monoclinic ZrO2, Co replacing Zr, charge +1, spin 2, about C1 symmetry, nucleus: O with 1 Co at 1.73 Å and 2 Zr at 2.25 to 2.26 Å, 1.73 Å from the atom with the most spin
functional: r²SCAN on HSE06 geometries
remark: a lower, rearranged state exists; the ground state is unsure; in a test radical the isotropic part was over 25% off the all-electron value
isotropic ¹⁷O hyperfine coupling a: -14.7 MHz
axial ¹⁷O hyperfine coupling b (A∥ = a + 2b): -8.11 MHz

monoclinic HfO2 in P21/c, Lu replacing Hf complexed with Nb replacing Hf, charge +1, spin 1/2, about C1 symmetry, nucleus: O with 3 Hf at 2.06 to 2.16 Å, 2.65 Å from the atom with the most spin
functional: r²SCAN on HSE06 geometries
remark: in a test radical the isotropic part was over 25% off the all-electron value
isotropic ¹⁷O hyperfine coupling a: -15.7 MHz
axial ¹⁷O hyperfine coupling b (A∥ = a + 2b): -15.2 MHz